DFT results

a neutral Na atom interacting with a neutral Pb atom in vacuum (state: lowest found, energy reference: free atoms) was studied in scalar-relativistic Hartree-Fock (remark: not checked against measurements; lacks spin-orbit coupling, which matters here), where its interaction energy at a separation of 0.9 Å equals 190.0 eV, its interaction energy at a separation of 1 Å equals 123.1 eV, its interaction energy at a separation of 1.1 Å equals 79.50 eV, its interaction energy at a separation of 1.2 Å equals 52.09 eV, its interaction energy at a separation of 1.3 Å equals 34.79 eV and its interaction energy at a separation of 1.4 Å equals 23.71 eV.

Within HISS, F_O in amorphous In-Ga-Zn-O (In:Ga:Zn = 2:3:1) (at an O site with original Ga–O bonds of 1.86 and 2.06 Å and In–O bonds of 2.20 and 2.23 Å, E_F at the CBM, referenced to ½F2 and ½O2) (remark: a learned potential made the glass; not checked against measurements; one site in one model; includes a lasting rearrangement of the glass) is found to have a ΔE_f (charge -1) of 0.46 eV.

A zirconium–vacancy defect pair (Zr(Si)–V(O)) in α-quartz SiO2 (charge -1, spin 1/2, about C1 symmetry, nucleus: Si with 3 O at 1.68 Å, 2.66 Å from the atom with the most spin) was studied in PBEsol on HSE06 geometries, where its spin-up minus spin-down electron count in the atom's Voronoi cell equals 0.133 electrons.

gaseous In(iPr)2 (name: diisopropylindium) was studied in ωB97X-D3(BJ), where its stockholder (Hirshfeld) charge on In equals 0.32 e, its Hirshfeld charge on each isopropyl ligand equals -0.16 e, its integrated spin density on the In atom (Hirshfeld partitioning) equals 0.66 and its Hirshfeld spin population on each isopropyl ligand equals 0.17.

The initial uptake of tricarbonyl(1,3-cyclohexadiene)ruthenium after the inhibitor butanal (100 Pa; a layer with a one-molecule gap in each cell wherever it stays) on bare TiN(100) versus amorphous SiO2 with 4.1 OH per nm² (precursor at 10 Pa) was studied in transition-state theory on r2SCAN+rVV10 (no better than guessing on published processes) (remark: this method missed its lab check on sticking probabilities; first steps on ideal surfaces, not a film's selectivity; one patch of a glass that a learned potential made; the limits are for a further step that takes 1 s or no time; the slab has a lower form; this approach missed its lab check on selectivity; uptake on SiO2 may be too low; uptake on TiN(100) is rough), where its log₁₀ of uptake rate on TiN(100) over SiO2 (lower limit, 150 °C) equals -19.4, its log₁₀ of uptake rate on TiN(100) over SiO2 (lower limit, 250 °C) equals -15.7, its log₁₀ of uptake rate on TiN(100) over SiO2 (lower limit, 350 °C) equals -13.2, its upper limit of log10 of the uptake rate on TiN(100) over that on SiO2 at 150 °C equals -8.3, its upper limit of log10 of the uptake rate on TiN(100) over that on SiO2 at 250 °C equals -4.6 and its upper limit of log10 of the uptake rate on TiN(100) over that on SiO2 at 350 °C equals -4.2.

RuCp2 adsorbed on a free monolayer of MoS2 (intact molecule, surface coverage 0.72 nm^-2) was studied in r2SCAN+rVV10 (remark: not checked against measurements), where its electronic adsorption energy ΔE_ads, exothermic negative equals -0.47 eV.

CuOCp adsorbed on Cu(111) was studied in rev-vdW-DF2 (remark: this method missed its lab check), where its formation energy relative to Cu(s), CH4(g), H2O(g) and H2(g) equals 6.48 eV.

the gas-phase ion-pair formation e⁻ + CoCl2Br → CoCl2⁺ + Br⁻ + e⁻ was studied in ωB97M-V//ωB97X-D3(BJ) (remark: not checked against measurements), where its 0 K thermochemical limit for the reaction equals 8.57 eV.

Within CCSD(T)//ωB97X-D3(BJ), dissociative ionization of gaseous NbFCl3 into NbFCl2 + Cl⁺ + 2 e⁻ by electron impact (remark: not checked against measurements) is found to have a 0 K thermochemical limit for the reaction of 16.92 eV.

a t-HfO2 (110) slab in vacuum (P42/nmc, 6 cation layers) (hkl in the 3.6 × 3.6 × 5.2 Å cell setting, 1 HF/26 Å² adsorbed on each face) was studied in HSE06 on r2SCAN+rVV10 geometries (remark: not checked against measurements; it may have no barrier to the lower form; only metastable), where its surface energy σ (mean of both faces, relative to the crystal and free HF at 0 K) equals 0.50 J m⁻² and its energy with respect to the bulk monoclinic (P21/c) phase and isolated HF at 0 K equals 290.5 meV per cation.

One impact of a neutral 35 eV Ar atom on Br-Si(100)(2×1) with one Si-Br bond on each dimer atom (incident along the normal, aimed at a point 0.1 Å from the middle of the widest gap between the top atoms, on a line that passes 1.90 Å from Si 1.2 Å below the top and 0.15 Å from Si 2.5 Å below the top, slab at 0 K, at the moment of the greatest force on the projectile) was studied in r2SCAN molecular dynamics (remark: one trajectory, not a mean), where its force F exerted on the projectile equals 43.7 eV/Å, its d(projectile–nearest Si) equals 1.49 Å and its projectile kinetic energy equals 10.35 eV.

Within HSE06 ΔSCF, an O atom (bonded to 2 Si at 1.60 to 1.61 Å with an angle of 141°; 6.3 Å into the amorphous SiO2 from the interface) in a stack of amorphous Al2O3 film on amorphous SiO2 (remark: atoms' shifts narrowly missed their lab check; one small model of the interface; includes this model's interface dipole) is found to have an O 1s core-level shift with respect to the mean binding energy in the a-Al2O3 interior of 0.78 eV.

Within r2SCAN + a wind-force scattering model, the jump of one matrix aluminum atom into an adjacent vacant aluminum site in Al3Y [No. 194] (hop length 2.78 Å, hop vector (0.14, -0.14, 0.5) in units of the lattice vectors a, b, c) (remark: this method missed its lab check; its sign is often wrong in transition metals) is found to have a K (= Z*_w·ρ, j ∥ jump direction, negative along the electron flow) of -198 μΩ-cm, a product of resistivity and wind effective charge number, K, current along the c axis (negative if the atom is pushed with the electrons) of -141 μΩ-cm and an electron-wind parameter K, effective wind charge number multiplied by resistivity, current in the basal plane perpendicular to c (negative sign: push along the electron flow) of -315 μΩ-cm.

Within ωB97M-V//ωB97X-D3(BJ), gaseous AlMe2(NMe2) (name: (dimethylamido)dimethylaluminium) is found to have a N 2p contribution to the orbital from which the electron is removed in vertical ionisation of 71 %, a H 1s contribution to the orbital from which the electron is removed in vertical ionisation of 19 %, an Al 3p contribution to the orbital from which the electron is removed in vertical ionisation of 5 % and an RMS radius of the vertically ionized orbital of 1.5 Å.

Within HSE06 ΔSCF, a Si atom (bonded to 1 O at 1.66 Å and 2 Si at 2.30 to 2.34 Å; 1.4 Å from the defect's centre; 0.9 Å into the Si from the interface) at an O vacancy (charge 0; 0.3 Å into the Si from the interface) in a stack of SiO2 on Si(001) under 1.5% biaxial tension (remark: atoms' shifts narrowly missed their lab check; one small model of the interface; the frozen core made Si's shifts 12% too large in test molecules) is found to have a Si 2p core-level shift relative to the same atom in the defect-free structure of -0.61 eV.

Within ωB97M-V/SMD//B3LYP-D4, the second intermediate in the aqueous cleavage of the Si-N bond of Si(NH2)F2-NHSiH3 (a cluster model of silicon nitride) by water (3 further explicit waters, in pure water, associative path; at this point: adduct) is found to have a WBI of the Si–N bond to the leaving group of 0.76, an IAO partial charge of the central Si of 1.87 e, an IAO charge on the leaving N of -1.19 e and a Wiberg bond index (WBI) for the new Si-O bond of 0.62.

C6* chain cleavage to CCCC* and C2* over Al/Sc-terminated Al3Sc(111) (chain-C6: a chain of bare carbon atoms) was studied in r2SCAN+rVV10//rev-vdW-DF2 (remark: the same calculation in rev-vdW-DF2 missed its lab check), where its forward activation barrier from the adsorbed reactant equals 1.14 eV.

the gas-phase dissociation GaMe2Br → GaMeBr + CH3 was studied in PBE0-D3(BJ)//ωB97X-D3(BJ) (remark: not checked against measurements), where its bond dissociation energy at 0 K equals 3.06 eV.

Within PBEsol + Landauer transport, N solute at the fcc Rh Σ3 (112)[1-10] STGB (interstitial, 1.41 solute atoms/nm²) (remark: the same calculation in r2SCAN missed its lab check on pure metals' clean boundaries; may not be converged) is found to have an additional specific resistance due to the solute of -0.013 fΩ m², a specific resistance of 0.372 fΩ m², an average probability of electron reflection of 46.1 % and a ballistic Landauer conductance per unit area of 1.238 ×10¹⁵ S/m².

ZnO:F (P6_3mc, N_F = 8.8×10²⁰ cm⁻³, substitutional on 2.08% of the O sublattice) (periodically repeated neutral dopants, lattice constants fixed at the undoped r2SCAN values, no SOC) was studied in LAK on r2SCAN geometries (remark: not checked against measurements), where its calculated host E_g without dopants equals 1.462 eV.

the first transition state in the aqueous cleavage of the Si-O bond of Si(OH)2F-OH by F⁻ (3 further explicit waters, etchant at 1 mol/L, associative path; at this point: Si-F forms) was studied in B3LYP-D4/C-PCM, where its r(Si–O_leaving) equals 1.644 Å, its absolute value of the imaginary frequency equals 178 1/cm, its forming Si–F bond distance equals 2.187 Å and its angle θ between the incipient bond and the bond to the leaving group (LG) equals 85 deg.

a freestanding (100)-oriented film of SnO2 in the α-PbO2 structure (Pbcn, 6 cation layers thick) (indices in the a, b, c = 4.7, 5.7, 5.2 Å setting, adsorbate-free) was studied in r2SCAN+rVV10 (remark: not checked against measurements), where its average surface M–O_2c bond length equals 1.98 Å, its avg. Bader charge of surface O (CN = 2) equals -1.15 e, its average surface M–O_3c bond length equals 2.06 Å and its avg. Bader charge of surface O (CN = 3) equals -1.29 e.

The etch step (*C)2SiF2 + HF(g) + H2O(g) → (*C)SiF3 + *CH + H2O(g) (HF breaking the Si-C back bond, with H2O as the proton's relay; once the site has reacted with 1 HF) on 4H-SiC(0001) slab whose top-layer Si atoms are each capped with a single H (in-plane cell area of 0.98 nm²) was studied in r2SCAN+rVV10 (remark: not checked against measurements; on the hexagonally stacked one of this polytype's two terraces), where its total adsorption energy of the two co-adsorbed reactants (negative for exothermic adsorption) equals -0.76 eV.

Within PBEsol at r2SCAN's lattice, a silicon–hydrogen defect pair (Si(Al)–H(i)) in α-Al2O3 [No. 167] (C3-symmetric defect with net charge -1) is found to have a H–Si bond length at the defect of 1.430 Å.